We ran PBEsol on monoclinic Al2B4N3P3 (space group Cm, no. 8) and found that its mean separation ⟨d⟩ between aluminum and its 2 closest neighbors is 1.870 Å.